First-principles data

HSE06@PBE gives a freestanding sheet of Mo$_3$SeS$_2$Te$_3$ (remark: doubtful) an ionization potential of 4.75 eV. HSE gives a freestanding sheet of rhombohedral BiSbSe$_2$Te [R$\bar{3}$m] (3-layer) (remark: doubtful) an ionization potential of 5.57 eV. GGA-PBE predicts that the (11$\bar{2}$0) surface of rhombohedral ordered ZnS$_{0.5}$Te$_{0.5}$ [R3m] (8.2 Å slab) has an ionization potential of 5.51 eV. GGA-PBEsol gives the (11$\bar{2}$0) surface of ferroelectric LiNbO$_3$ (10.3 Å slab) an ionization potential of 6.98 eV.